First-principles data

We ran r2SCAN on Rb2GaAlSn4 [P21] and found that its net moment is 0.00 μB/atom.
We ran r2SCAN+rVV10 on monoclinic Ti₂TeO₆ [C2] and found that its net moment is 0.00 μB/atom.